Calculated properties

r2SCAN+rVV10 predicts that Ag3SrSe3 (space group R-3) has a product of resistivity and electron mean free path along the least favourable axis of 33.6 ×10⁻¹⁶ Ω m².
r2SCAN+rVV10 predicts that Cs2NaAcCl6 (space group P21/c) has a ΔH_f of -2.5 eV atom⁻¹.
DFT-r2SCAN predicts that CrCeOS2 (space group C2/m) has a Ce 5d PDOS at E_F (states/eV/Ce atom) of 0.024, a Ce 4f PDOS at E_F (states/eV/Ce atom) of 1.99, a Cr 3d PDOS at E_F (states/eV/Cr atom) of 0.14, an O 2p PDOS at E_F (states/eV/O atom) of 0.005 and a S 3p PDOS at E_F (states/eV/S atom) of 0.031.
DFT-r2SCAN gives Au3Ca2Si (space group Pmm2) a D(E_F) of 0.35 per eV per atom.